monoclinic zirconium oxide (space group P2_1/c), C–Ti defect pair (C_O–Ti_Zr), charge +1, spin 1/2, on the O site with 3 Zr at a mean 2.09 Å, about C1 symmetry, nucleus: Zr with 6 O at 2.04 to 2.28 Å and 1 C at 2.69 Å, 2.69 Å from the atom with the most spin / PBEsol on HSE06 geometries (remark: not checked against measurements; this charge is never the stable one) / quadrupole interaction constant eQV_zz/h for zirconium-91 -50.5 MHz